We ran OFR2 on tetragonal Ti5Co4Nb in P4/mmm (at 9 GPa) and found that its net magnetization is 0.33 μB per atom. We ran r2SCAN+rVV10 on rhombohedral PtSrCl6 in R-3m (remark: doubtful: it includes the strain energy of another functional's geometry) and found that its ΔE_f is -1.47 eV atom⁻¹. When triclinic V3Se4 in P-1 (-0.75% uniaxial strain along [001]) is calculated with DFT-PBEsol, the net magnetization is 0.00 μB per atom. When rhombohedral Sn2Os3Nb2 in R3m (-3% uniaxial strain along [0001]) is calculated with DFT-PBEsol, the volume is 17.3 Å^3/atom.